First-principles data

Crystal, Symmetry, Theory, Excess of the least direct gap over the band gap by DD-r2SCANH [eV]
Zn2TiGeN4, Pc, DD-r²SCANH with spin-orbit coupling, 0.03
CuGaAl4Se8, P-42m, DD-r²SCANH with spin-orbit coupling, 0.15
Cd2PI, I-42d, DD-r²SCANH with spin-orbit coupling, 0.00
InAsS3, Cmc21, DD-r²SCANH with spin-orbit coupling, 0.53
ZnCoAlO4, Imma, DD-r²SCANH with spin-orbit coupling, 0.02
CsAlS2, C2/c, DD-r²SCANH with spin-orbit coupling, 0.00
InGe2P, Pmn2_1, DD-r²SCANH with spin-orbit coupling, 0.00
CuAlTeSe, P222_1, DD-r²SCANH with spin-orbit coupling, 0.00
TaBO4, I4_1/amd, DD-r²SCANH with spin-orbit coupling, 0.04
CuBeSi3As5, P1, DD-r²SCANH with spin-orbit coupling, 0.52
LaBiO4, C2/c, DD-r²SCANH with spin-orbit coupling, 0.42
Nb2MoO8, Cm, DD-r²SCANH with spin-orbit coupling, 0.56
CuSi2BAs4, I-4, DD-r²SCANH with spin-orbit coupling, 0.12
Ta2SiO6, P42/mnm, DD-r²SCANH with spin-orbit coupling, 0.21
Ba2Zn2BrF7, P2_1/m, DD-r²SCANH with spin-orbit coupling, 0.04
ZnAlBS4, I-4, DD-r²SCANH with spin-orbit coupling, 0.03
Be2B2O5, Imm2, DD-r²SCANH, 0.00
Cs3TlHf2O6, Ama2, DD-r²SCANH with spin-orbit coupling, 0.00
KVWO6, Pna21, DD-r²SCANH with spin-orbit coupling, 0.00
ordered In0.75Ga0.25S, Pm, DD-r²SCANH with spin-orbit coupling, 0.43